CsRb2MgI5 (Immm) / r²SCAN+D3(BJ)-ATM / static dielectric constant 7.2
Ba3SiS4O (R3m) / PBEsol / static dielectric constant 12.3
Li2YLuSeS3 (Pm) / r²SCAN / static dielectric constant 18.9
Y2CF2 (P-3m1) / r²SCAN+D3(BJ)-ATM / static dielectric constant 24.7
FrK2F3 (P-3m1) / r²SCAN / static dielectric constant 7.2
MgPb2Br5Cl (Cm) / r²SCAN / static dielectric constant 13.5
Li2Ca2PAs (P-6m2) / PBEsol (remark: doubtful: two programs disagree under PBEsol) / static dielectric constant 48.0
KLi2Sb (Fm-3m) / PBEsol / static dielectric constant 16.8
Cd2SiTe4 (I-42m) / r²SCAN / static dielectric constant 10.4
CsPdO6Br (P312) / r²SCAN / static dielectric constant 8.5
KAgTl2O2 (Cm) / r²SCAN+D3(BJ)-ATM (remark: doubtful) / static dielectric constant 18.6
KRb3BrCl3F4 (Amm2) / r²SCAN / static dielectric constant 8.0
Mg2Zn2SeS3 (C2) / r²SCAN / static dielectric constant 7.5
Cs2RbKS2 (P-4m2) / r²SCAN / static dielectric constant 6.7
KNaNb2O6 (Pm), -2.25% biaxial strain in the (001) plane, other dimensions held / r²SCAN / static dielectric constant 47.2; vs lab value: unstrained Na0.5K0.5NbO3 (alloy, perovskite, Amm2): static permittivity = 415 (ceramic, 298 K, sintered with 5 mol% LiF)
MgSc2SnN4 (I-42m) / r²SCAN+D3(BJ) / static dielectric constant 10.4
tin monocarbide (SnC) (P3m1), (0001)-plane biaxial strain: +0.8% / PBEsol (remark: doubtful) / static dielectric constant 14.2
Ga2AlAs3 (C222) / PBEsol (remark: doubtful) / static dielectric constant 14.2
Ca2Sn3O8 (C2/m), +1% [010] uniaxial strain / r²SCAN / static dielectric constant 9.1
NaLi3Cl3Br (Pm-3m) / r²SCAN / static dielectric constant 58.1
YAlF6 (Fm-3m), (001)-plane biaxial strain: +3% / r²SCAN / static dielectric constant 5.8
Sn7PbO12 (P1) / r²SCAN (remark: doubtful) / static dielectric constant 19.0
In3GaS2Se4 (Cm) / r²SCAN / static dielectric constant 7.9
BaBi2O4 (C2/m) / PBEsol / static dielectric constant 30.5